Simulation summary

- double perovskite MgLa2GeO6, -3% isotropic strain within the (0001) plane: r²SCAN mean in-plane stress, positive in tension -11.95 GPa
- Ba-Zn-Al compound Ba2ZnAl (space group No. 44), -1.5% isotropic strain within the (100) plane: r²SCAN mean in-plane stress, positive in tension -0.997 GPa
- Na2CuSbS4 (space group No. 38), -3% isotropic strain within the (001) plane: r²SCAN mean in-plane stress, positive in tension -1.401 GPa
- SmIr3B (samarium iridium boride) (space group No. 221), -1.5% isotropic strain within the (001) plane: r²SCAN mean in-plane stress, positive in tension -7.840 GPa